Ti<sub>2</sub>PdNi (No. 6) was studied in MACE-MPA-0 (machine-learned potential) (remark: doubtful: the cell and its end members may not have kept one structure), where its formation energy referenced to the P21/m phases of NiTi and PdTi equals 48.61 meV atom⁻¹.